With r2SCAN, we obtain for a Cd dopant on an Au site in Ti-Co-Au compound Ti3Co2Au3 in P-62m, hexagonal (site fraction 1/9) an a-axis lattice constant of 6.862 Å, a c of 2.941 Å, a doped-site bond distance d_avg, averaged over the 12 nearest neighbours of 2.865 Å and a volumetric strain based on volume per atom of 0.740 %.

Calculations on an Al dopant on a Ge site in cobalt germanide (Co5Ge3) in P63/mcm, hexagonal (site fraction 1/12) with r2SCAN yield an a-axis lattice constant of 6.883 Å, a c of 4.745 Å, a doped-site bond distance d_avg, averaged over the 9 nearest neighbours of 2.446 Å and a volumetric strain based on volume per atom of 0.039 %.

Calculations on a Si dopant on a Sn site in NiAs-type AuSn (4.17% Si-doped) with r2SCAN yield an a-axis lattice constant of 4.331 Å, a c of 5.595 Å, a doped-site bond distance d_avg, averaged over the 6 nearest neighbours of 2.642 Å and a volumetric strain based on volume per atom of -1.201 %.

With r2SCAN, we obtain for Sc5As4S in I4/m an a-axis lattice constant of 8.574 Å, a c of 5.431 Å, a density of 4.629 g/cc, a mean nearest-neighbour distance of 2.705 Å and a shortest interatomic distance d_min of 2.702 Å.

With r2SCAN, we obtain for a P dopant on an O site in lanthanum tin oxide (La5Sn3O) in P63/mcm, hexagonal (site fraction 1/4) an a-axis lattice constant of 9.495 Å, a c of 6.969 Å, a doped-site bond distance d_avg, averaged over the 6 nearest neighbours of 2.903 Å and a volumetric strain based on volume per atom of 3.184 %.

Calculations on a Mn dopant on a Hf site (10-fold site) in hafnium telluride (Hf3Te2) in I4/mmm, tetragonal (site fraction 1/15) with r2SCAN+rVV10 yield an a-axis lattice constant of 3.668 Å, a c of 18.12 Å, a doped-site bond distance d_avg, averaged over the 10 nearest neighbours of 2.973 Å and a volumetric strain based on volume per atom of -1.698 %.

With r2SCAN, we obtain for Cl substituting for Te (site 5 of 6) in Cd3Zn5Te8 in Pmm2 (1 in 16) an a-axis lattice constant of 4.442 Å, a lattice constant b of 8.896 Å, a c of 12.53 Å, a doped-site bond distance d_avg, averaged over the 4 nearest neighbours of 2.725 Å and a volumetric strain based on volume per atom of -0.188 %.

With PBEsol, we obtain for the Ta-V-Fe compound Ta2VFe3 in P63/mmc, hexagonal an a-axis lattice constant of 4.852 Å, a c of 7.606 Å, a density of 12.43 g/cc, a mean nearest-neighbour distance of 2.477 Å and a shortest interatomic distance d_min of 2.342 Å.

With r2SCAN, we obtain for a S dopant on a F site in francium sodium rhodium fluoride (Fr2NaRhF6) in Fm-3m, cubic (site fraction 1/18) an a-axis lattice constant of 8.975 Å, an average distance from the dopant site to its nearest neighbor of 2.195 Å and a volumetric strain based on volume per atom of 3.807 %.

With r2SCAN, we obtain for TaNbN2 in P-62m an a-axis lattice constant of 5.100 Å, a c of 5.762 Å, a density of 11.59 g/cc, a mean nearest-neighbour distance of 2.227 Å and a shortest interatomic distance d_min of 2.225 Å.

With r2SCAN, we obtain for a Ca dopant on a Ba site in Ba-Sr-Au compound Ba2SrAu in P4/mmm, tetragonal (site fraction 1/16) an a-axis lattice constant of 4.064 Å, a c of 10.86 Å, a doped-site bond distance d_avg, averaged over the 5 nearest neighbours of 3.329 Å and a volumetric strain based on volume per atom of -1.518 %.

With r2SCAN, we obtain for a Se dopant on a S site in scandium bismuth sulfide (Sc2BiS) in R-3m, rhombohedral (site fraction 1/7) an a-axis lattice constant of 3.922 Å, a c of 19.98 Å, a doped-site bond distance d_avg, averaged over the 6 nearest neighbours of 2.773 Å and a volumetric strain based on volume per atom of 1.038 %.